1. SiO2-capped Si0.75Ge0.25(110) pseudomorphically strained to silicon, Si atom (bonded to 4 O at 1.57 to 1.74 Å; 2.4 Å from the defect's centre; 2.2 Å into the amorphous SiO2 from the interface) at interstitial H (charge +1; 3.0 Å into the amorphous SiO2 from the interface) in a stack: PBEsol ΔSCF on HSE06 geometries (remark: atoms' shifts narrowly missed their lab check; one small model of the interface; the frozen core made Si's shifts 12% too large in test molecules) core-level Si 2p binding-energy shift (relative to the same atom without the defect) 1.36 eV, initial-state part of the Si 2p shift (relative to the same atom without the defect) 1.42 eV, final-state (screening) part of the Si 2p shift (relative to the same atom without the defect) -0.06 eV
2. nitrided SiO2 on Si(110), Si atom (bonded to 4 O at 1.61 to 1.63 Å; 1.4 Å into the amorphous SiO2 from the interface) in a stack: HSE06 ΔSCF (remark: atoms' shifts narrowly missed their lab check; one small model of the interface; the frozen core made Si's shifts 12% too large in test molecules; includes this model's interface dipole) core-level Si 2p binding-energy shift (relative to the mean line inside the Si) 3.73 eV
3. diamond cubic Si (No. 227), complex of a C interstitial defect and a N interstitial defect, charge -1, atom: Si with 1 N at 1.74 Å, 1 C at 1.80 Å and 3 Si at 2.31 to 2.45 Å, 1.7 Å from the defect: PBEsol ΔSCF on r²SCAN geometries (remark: such values missed their lab check; one k-point can split like atoms by about 0.3 eV; the frozen core may make Si's shifts 10 to 20% too large) core-level Si 2p binding-energy shift (relative to the perfect crystal) -0.16 eV
4. zircon-type HfO4Si, Ge substituting for Hf, charge 0, atom: Si with 4 O at 1.60 to 1.64 Å, 3.3 Å from the defect: PBEsol ΔSCF on r²SCAN geometries (remark: such values missed their lab check; the frozen core may make Si's shifts 10 to 20% too large) core-level Si 2p binding-energy shift (relative to the perfect crystal) -0.48 eV